Simulation summary

[LAK on r2SCAN geometries] amorphous Ga-Zn oxide (Ga:Zn = 5:1), Ga atom (bonded to 5 O; 3.85 Å from the defect) at an O vacancy (charge 0; the missing O was bonded to 3 Ga; nearest metals Ga at 1.5 Å, Ga at 1.6 Å, Ga at 2.2 Å, Ga at 3.1 Å and Zn at 3.5 Å) (remark: such values missed their lab check; a learned potential made the glass): nuclear quadrupole coupling constant C_Q of ⁷¹Ga = 10.0 MHz